Simulation summary

ωB97M(2)//PBE0-D3(BJ) run on the gas-phase reaction MoO2Cl2(py) → MoO2Cl2 + pyridine, py: pyridine (remark: this method missed its lab check) finished: enthalpy of bond dissociation at 298 K = 79.8 kJ/mol
r2SCAN+rVV10 run on polar orthorhombic (Pca21) ZrO2 with Y on 6.25% of the cation sites and Ta on 6.25% of the cation sites, (001) film under 0% biaxial strain, one quasirandom Zr28Y2Ta2O64 supercell, lowest of the unconstrained polarization-reversal paths found, 32 f.u. reversed finished: volume per cation at the transition state = 34.10 Å3, calculated energy gap (at the transition state) = 4.36 eV
HSE06-D3//r2SCAN+rVV10 run on CO2 adsorbed on bare β-Ga2O3(010), coverage 0.73 per nm², intact (remark: the surface is metastable, as it has a lower form) finished: adsorption energy (negative if bound) = -1.67 eV
rev-vdW-DF2 run on RuF3 adsorbed on F-precovered (11.2 nm⁻²) Al-terminated RuAl(100), slab cell with a surface area of 1.07 nm² (remark: this method missed its lab check on clean surfaces; the surface itself rearranges; the layer rearranges into a higher form than its reference, and a lower one may exist; an adsorbed state may be short-lived) finished: adsorption energy penalty vs. the clean surface (positive = weaker binding) = 2.79 eV
PBE0-D3(BJ) run on the gas-phase reaction WHF5 → WF5 + H finished: W-H bond distance to the departing ligand in the reactant complex = 1.683 Å, Wiberg-Mayer bond order to the leaving group (total) = 0.82, relaxed force constant of the breaking bond = 251 N/m, sum of Bader atomic charges over the leaving ligand in the reactant = -0.22 e, bond snapping energy (electronic, unrelaxed fragments) = 265 kJ/mol
ωB97X-D3(BJ) run on reactant complex of the gas-phase ligand exchange NiCp2 + Al(CH3)3 → Ni(CH3)Cp + Al(CH3)2Cp, triplet state finished: ΔS with respect to the free reactants at 298 K and 1 bar = -148.4 J/(mol K), sum of Hirshfeld atomic charges Σq over the fragment from reactant 1 = 0.08 e, net spin population (α − β) on the first reactant moiety = 2.00
binary-encounter-Bethe (BEB) theory on Hartree-Fock orbitals with an ωB97M-V threshold run on gaseous Si(nPr)(OMe), name: methoxo(propyl)silicon (remark: not checked against measurements) finished: total EI cross section (70 eV) = 15.8 Å², total EI cross section (100 eV) = 15.3 Å², total EI cross section (200 eV) = 12.1 Å², total EI cross section (500 eV) = 7.03 Å², total EI cross section (1000 eV) = 4.25 Å²
binary-encounter-Bethe (BEB) theory on Hartree-Fock orbitals with an ωB97M-V threshold run on gaseous GeHF, name: fluorogermylene (remark: not checked against measurements) finished: total EI cross section (70 eV) = 4.60 Å², total EI cross section (100 eV) = 4.49 Å², total EI cross section (200 eV) = 3.61 Å², total EI cross section (500 eV) = 2.17 Å², total EI cross section (1000 eV) = 1.33 Å²